First-principles data

## SrCaMg4Cu4 in P-1
HSE06 results
theoretical band gap Eg: 0.00 eV

## C8H14O4 in P1, at 1.5 GPa
LDA results
theoretical band gap Eg: 4.84 eV

## C8H5NiS5 in P21
PBEsol+SOC results
remark: doubtful: the gap is so narrow that the bands may be crossed or inverted
theoretical band gap Eg: 0.03 eV

## BaScAgSe3 in P21/m, +0.8% biaxial strain in the (001) plane
SCAN0 results
theoretical band gap Eg: 2.44 eV

## Ba2GaO3Br in P4/nmm, at 6 GPa
HSE06 results
theoretical band gap Eg: 3.71 eV

## C11H15CuCl2N2O2 in P1, at 4 GPa
DD-PBE0 results
theoretical band gap Eg: 2.15 eV

## SrScS2 in R-3m
AM05 results
theoretical band gap Eg: 0.00 eV

## ReWS3Se in P3m1
HSE06+D3(BJ) results
theoretical band gap Eg: 0.00 eV